First-principles data

formula & symmetry & case & method & remark & result \\
\hline
GeSiO₄ & Cmmm & shear strain of +1.5% between the [001] and [100] directions & PET-OMat-S+D3(BJ) (machine-learned potential) & - & energy relative to the unstrained cell 1.301 meV/atom; shear stress 3.173 GPa \\
SrLa₂SnO₆ & R-3 & -1.5% axial strain in the [11-20] direction & PET-OMat-S (machine-learned potential) & - & energy relative to the unstrained cell 1.560 meV/atom; uniaxial stress, positive in tension -2.046 GPa \\
InGa₃N₄ & R3m & shear strain of +1.5% between the [1-100] and [11-20] directions & SevenNet-0 (machine-learned potential) & - & energy relative to the unstrained cell 0.723 meV/atom; shear stress 1.208 GPa \\
Al₂BP₃ & I-4m2 & shear strain of +4.5% between the [001] and [110] directions & DFT-LDA & - & energy relative to the unstrained cell 7.605 meV/atom; shear stress 3.185 GPa \\
MgZn₄SSe₄ & I-4m2 & +2% axial strain along [001] at fixed cross-section & SevenNet-l3i5 (machine-learned potential) & - & energy relative to the unstrained cell 2.279 meV/atom; uniaxial stress, positive in tension 1.540 GPa \\
Tl₂H₂I₃Br & Fmm2 & +1% isotropic strain within the (001) plane & DFT-LDA & - & energy relative to the unstrained cell 0.546 meV/atom; mean in-plane stress, positive in tension 0.362 GPa \\
BAl₄As₄Sb & I-4m2 & shear strain of +3% between the [100] and [001] directions & DFT (PBEsol) & - & energy relative to the unstrained cell 2.988 meV/atom; shear stress 1.449 GPa \\
Mg4ZnO5 & Immm & -3% biaxial strain in the (010) plane, other dimensions held & r2SCAN meta-GGA & - & energy relative to the unstrained cell 25.03 meV/atom; mean in-plane stress, positive in tension -15.23 GPa \\
CoPd3 & P4/mmm & -1% biaxial strain in the (001) plane & MEAM (force field) & - & energy relative to the unstrained cell 2.329 meV/atom; mean in-plane stress, positive in tension -2.750 GPa \\
Föppl-structure LiO & - & +2% isotropic strain within the (11-20) plane & BEEF-vdW & - & energy relative to the unstrained cell 2.768 meV/atom; mean in-plane stress, positive in tension 3.067 GPa \\
MgSiO₃ & C2/m & biaxially strained by +2.4% in the (001) plane, cell otherwise fixed & rigid-ion Morse (force field) & - & energy relative to the unstrained cell 11.98 meV/atom; mean in-plane stress, positive in tension 7.369 GPa \\
CdHfN₂ & R-3m & +0.8% isotropic strain within the (0001) plane & r2SCAN+SOC & - & energy relative to the unstrained cell 2.264 meV/atom; mean in-plane stress, positive in tension 3.542 GPa \\
LaSeO₃F & P-1 & -1.5% axial strain in the [001] direction & r2SCAN meta-GGA & - & energy relative to the unstrained cell 1.919 meV/atom; uniaxial stress, positive in tension -2.119 GPa \\
Ga₃Al₃P₂Sb₄ & P3m1 & -1.5% axial strain in the [11-20] direction & HSE06 hybrid DFT & doubtful: the k-mesh, or the interpolation on it, may be too coarse & energy relative to the unstrained cell 2.196 meV/atom; uniaxial stress, positive in tension -1.722 GPa \\
Sn₃GeO₈ & P-4m2 & biaxially strained by +2% in the (110) plane, cell otherwise fixed & PET-OMat-S+D3(BJ) (machine-learned potential) & - & energy relative to the unstrained cell 10.12 meV/atom; mean in-plane stress, positive in tension 5.884 GPa \\
SnSi4Ge2C & Cm & -3% biaxial strain in the (001) plane & DFT-LDA & doubtful & energy relative to the unstrained cell 17.02 meV/atom \\
AgAuBr2Cl2 & P-1 & -4.5% biaxial strain in the (001) plane & rVV10 & - & energy relative to the unstrained cell 8.993 meV/atom; mean in-plane stress, positive in tension -1.317 GPa \\
SrAg₅ & P6/mmm & +3% isotropic strain within the (11-20) plane & HSE06 hybrid DFT & doubtful & energy relative to the unstrained cell 9.545 meV/atom \\
Cu2ZnSnS4 & I-4 & -4.5% uniaxial strain along [001], other dimensions held & DFT (PBEsol) & - & energy relative to the unstrained cell 13.54 meV/atom; uniaxial stress, positive in tension -5.072 GPa \\
V₂TiSiC₄ & P3m1 & +2.25% axial strain along [0001] at fixed cross-section & MACE-MPA-0 (machine-learned potential) & - & energy relative to the unstrained cell 4.390 meV/atom; uniaxial stress, positive in tension 5.358 GPa \\
GaB₄As₃PSb & P1 & -0.8% axial strain in the [100] direction & DFT (PBEsol) & - & energy relative to the unstrained cell 0.575 meV/atom; uniaxial stress, positive in tension -1.486 GPa \\
15R-ZnS & - & biaxially strained by +1.6% in the (0001) plane, cell otherwise fixed & AM05+U & - & energy relative to the unstrained cell 5.101 meV/atom; mean in-plane stress, positive in tension 2.720 GPa \\
Mn2FeGa & F-43m & -1% biaxial strain in the (001) plane & HSE06 hybrid DFT & doubtful & energy relative to the unstrained cell 0.944 meV/atom; mean in-plane stress, positive in tension -0.646 GPa \\
Tl₃TeBr & C2/m & -3% isotropic strain within the (100) plane & SevenNet-l3i5 (machine-learned potential) & - & energy relative to the unstrained cell 3.426 meV/atom; mean in-plane stress, positive in tension -0.467 GPa \\
NaAg₂ScCl₆ & R-3 & +2% axial strain along [1-100] at fixed cross-section & DFT (PBEsol) & - & energy relative to the unstrained cell 1.203 meV/atom; uniaxial stress, positive in tension 0.811 GPa \\
2H-CuAlO2 & P63/mmc & -3% uniaxial strain along [1-100] & MS-B86bl & - & energy relative to the unstrained cell 8.393 meV/atom; uniaxial stress, positive in tension -8.599 GPa \\
K₂Na₂MgZn₃P₄ & Fmm2 & +3% axial strain along [100] at fixed cross-section & DFT (PBEsol) & - & energy relative to the unstrained cell 5.085 meV/atom; uniaxial stress, positive in tension 2.457 GPa \\
Zn₄SSe₃ & P3m1 & -1.5% isotropic strain within the (0001) plane & r2SCAN+SOC & - & energy relative to the unstrained cell 4.411 meV/atom; mean in-plane stress, positive in tension -2.189 GPa \\
LuZnPO & R-3m & -0.8% uniaxial strain along [1-100] & r2SCAN meta-GGA & - & energy relative to the unstrained cell 0.529 meV/atom; uniaxial stress, positive in tension -1.355 GPa \\
In₂TaNbO₈ & P2 & -0.75% isotropic strain within the (010) plane & PET-OMAD-S (machine-learned potential) & - & energy relative to the unstrained cell 1.129 meV/atom; mean in-plane stress, positive in tension -1.993 GPa \\
HfZr₂S₂Se₄ & P3m1 & -1.5% isotropic strain within the (0001) plane & rVV10 & - & energy relative to the unstrained cell 4.920 meV/atom; mean in-plane stress, positive in tension -2.157 GPa \\
HgBe₄S₅ & I-4m2 & -2% axial strain in the [110] direction & DFT (PBEsol) & - & energy relative to the unstrained cell 1.795 meV/atom; uniaxial stress, positive in tension -1.764 GPa \\